First-principles data

According to LDA on r2SCAN+rVV10 geometries, a zero-bias junction of FE Hf₀.₅Zr₀.₅O₂(001) (Pca2_1) with Ta-terminated TaN(111) on both sides (8 cation planes thick, ordered alloy, rock-salt TaN strained to fit the film, abrupt single-domain model, polarization counted from cubic fluorite, with 1 O added for each outermost cation at its top interface) (remark: not checked against measurements; an electrode reconstructed) has a Φ_Bn(P↑) − Φ_Bn(P↓), averaged over both interfaces of -0.40 eV and a net energy change on reversing the polarization from down to up of 0.42 J/m^2.